Calculated properties

Q: What does HSE06 on r2SCAN geometries give for a Ga atom (bonded to 5 O at 1.87 to 2.14 Å) in amorphous InGaZnO4 of low density (5.53 g/cm³) (defect-free, quenched sample 7) (remark: such values missed their lab check; a learned potential made the glass)?
A: The nuclear quadrupole coupling constant C_Q of ⁷¹Ga is -19.5 MHz.

Q: What does rev-vdW-DF2//r2SCAN+rVV10 give for (ethylcyclopentadienyl)(pyrrolyl)ruthenium adsorbed on a full inhibitor layer of acetic acid (bound by AcOH + OH* → C2H3O2* + H2O; 0.7 per nm²) on methylated a-SiO2 representing SiOCH, with surface densities of 2.8 nm⁻² for Si-CH3 and 1.4 nm⁻² for OH (1.45 nm² cell) (remark: not checked against measurements; one patch of a glass that a learned potential made; the slab may have a lower form)?
A: The adsorption energy for molecular (undissociated) adsorption, negative if favourable is -0.59 eV.